HfTi2Pd4As4 in Pm, holes / HSE06+SOC / Seebeck coefficient (1e+18 cm⁻³ doping, 900 K) 10 μV K⁻¹ / Seebeck coefficient (1e+19 cm⁻³ doping, 900 K) 11 μV K⁻¹ / Seebeck coefficient (1e+20 cm⁻³ doping, 900 K) 17 μV K⁻¹ / Seebeck coefficient (1e+21 cm⁻³ doping, 900 K) 52 μV K⁻¹